{"compound": "Ba2Cd2Cu4ZnHg", "space_group": "C222", "method": "GGA-PBEsol", "average distance d_avg from Hg to the 4 nearest atoms [Å]": 2.774}